Computed values

When Nb5Te4(110) surface (I4/m, no. 87) is calculated with RPBE, the RPBE ΔE_ads(*H) is 0.31 eV, the OH adsorption energy (RPBE) is -0.38 eV and the H adsorption energy minus OH adsorption energy (RPBE) is 0.69 eV.